Simulation summary

With SevenNet-0 (machine-learned potential), we obtain for trigonal aluminum gallium fluoride AlGa2F9 [No. 164] a G_VRH of 58.26 GPa, a Young's modulus (Voigt–Reuss–Hill average) of 149.1 GPa, a largest normal-mode wavenumber at the simulation cell's Brillouin-zone center of 691.7 1/cm, a Voigt-Reuss-Hill Poisson ratio ν_VRH of 0.280, a polycrystalline longitudinal sound velocity of 7.369 km s⁻¹ and a transverse elastic wave velocity in the polycrystal of 4.075 km s⁻¹.

With PET-MAD-S 1.6 (machine-learned potential), we obtain for orthorhombic Hg2 Se1 Te2 Zn1 [No. 44] a G_VRH of 16.83 GPa, a Young's modulus (Voigt–Reuss–Hill average) of 44.85 GPa, a Voigt-Reuss-Hill Poisson ratio ν_VRH of 0.333, a polycrystalline longitudinal sound velocity of 3.062 km s⁻¹, a transverse elastic wave velocity in the polycrystal of 1.533 km s⁻¹ and a Debye characteristic temperature from elastic data of 163.1 K.

With SevenNet-l3i5 (machine-learned potential), we obtain for monoclinic yttrium niobate [No. 4] a G_VRH of 65.50 GPa, a Young's modulus (Voigt–Reuss–Hill average) of 169.7 GPa, a Voigt-Reuss-Hill Poisson ratio ν_VRH of 0.296, a polycrystalline longitudinal sound velocity of 6.452 km s⁻¹, a transverse elastic wave velocity in the polycrystal of 3.474 km s⁻¹ and a Debye characteristic temperature from elastic data of 497.1 K.

With PET-OMat-S (machine-learned potential), we obtain for trigonal TaW2Ru9 intermetallic [No. 164] a G_VRH of 144.8 GPa, a Young's modulus (Voigt–Reuss–Hill average) of 370.5 GPa, an elastic stiffness constant C11 of 508.4 GPa, an elastic stiffness constant C12 of 184.6 GPa, an elastic stiffness constant C13 of 147.6 GPa and an elastic stiffness constant C33 of 543.6 GPa.